## AlMnLa<sub>2</sub>O<sub>6</sub> (P4/mmm, tetragonal), at 5 GPa
PBE results
remark: doubtful
spin polarisation near the Fermi level: -36.97 %
maximum atom-resolved spin moment: 3.158 μ_B

## Mn3Co6Ga2Si (P-3m1)
PBEsol results
remark: doubtful: the average over energy may be far from the value at the Fermi level itself, and can even change the other way
spin polarisation near the Fermi level: 69.14 %

## VPBr, free-standing 2D crystal, +1% biaxial strain in its plane
PBEsol results
remark: doubtful
spin polarisation near the Fermi level: -14.57 %

## VSnS3Se (P3m1), +1.2% shear strain between [11-20] and [1-100]
PBE+D3(BJ) results
spin polarisation near the Fermi level: 87.83 %
maximum atom-resolved spin moment: 1.150 μ_B
E(ε) − E(0): 0.420 meV/atom
shear stress: 0.529 GPa